Q: What does LDA give for NiO (#225) (remark: not the ground state)?
A: The total magnetic moment per atom is 0.00 μB/atom.

Task: estimate the r²SCAN result for GaNiAu₂ (#123) (at the lattice parameters of Ir₂NiGa).
Answer: total magnetic moment per atom 0.00 μB/atom

Task: estimate the optPBE-vdW result for Ga₂Mn₃VC₂ (#156).
Answer: total magnetic moment per atom 0.65 μB/atom

Task: estimate the N12-SX result for NiCu₃ (#225) (at the lattice parameters of Cu₃Al).
Answer: total magnetic moment per atom 0.00 μB/atom

Q: What does r2SCAN+rVV10 give for Ni₂Co₅Mn (#139)?
A: The total magnetic moment per atom is 1.75 μB/atom.

Q: What does WC give for L21 GaCo₂Ta (under biaxial strain of -1.2% in the (001) plane)?
A: The total magnetic moment per atom is 0.49 μB/atom.

Q: What does optB86b-vdW+SOC give for AlCuFe (#129)?
A: The total magnetic moment per atom is 0.66 μB/atom.

Task: estimate the HSEsol result for ordered ZnMnS₁.₅Te₀.₅ (#6).
Answer: total magnetic moment per atom 0.00 μB/atom

Task: estimate the GGA-PBEsol result for CrBa₂SbO₆ (#225) (ε_biax = +1.5% in the (111) plane, all other strains zero).
Answer: total magnetic moment per atom 0.30 μB/atom

Task: estimate the r²SCAN result for Gd₂B (#166).
Answer: total magnetic moment per atom 5.36 μB/atom

Q: What does PBEsol+SOC give for ZnFe₃ (#166)?
A: The total magnetic moment per atom is 1.83 μB/atom.

Task: estimate the LDA result for In₃RuFe₂ (#123).
Answer: total magnetic moment per atom 0.62 μB/atom